First-principles data

At the r2SCAN+rVV10 level, the reaction P-O + CH3OH → P-OCH3 + H-O of one molecule with one P-O bond in Si28B6P4O75 model of BPSG with three B and two P for every 14 Si (at one 1.56 Å bond picked for a low transition state, with the attacked P bonded to 4 O, and the leaving O to 1 P and 1 Si at an angle of 147° to the bond, with the molecule beside it, before it reacts) (remark: the glass is a bond-switching model) shows a leaving-group distance d(P–O_lg) at the attacked P of 1.56 Å, a P–O distance (attacked atom to the molecule's O) of 4.03 Å, a separation of the migrating hydrogen from the molecule-derived oxygen of 0.97 Å and a distance between the leaving-group oxygen and the transferring hydrogen of 5.63 Å.
At the r2SCAN+rVV10 level, the reaction P-O + H2S → P-SH + H-O of one molecule with one P-O bond in Si32P4O74 model of phosphosilicate glass with one phosphorus atom per eight silicon atoms (at one 1.59 Å bond picked for a low transition state and for a low product, with the attacked P bonded to 4 O, and the leaving O to 1 P and 1 Si at an angle of 136° to the bond, in the product) (remark: the glass is a bond-switching model) shows a leaving-group distance d(P–O_lg) at the attacked P of 3.08 Å, a P–S distance (attacked atom to the molecule's S) of 2.06 Å, a separation of the migrating hydrogen from the molecule-derived sulfur of 4.48 Å and a distance between the leaving-group oxygen and the transferring hydrogen of 0.98 Å.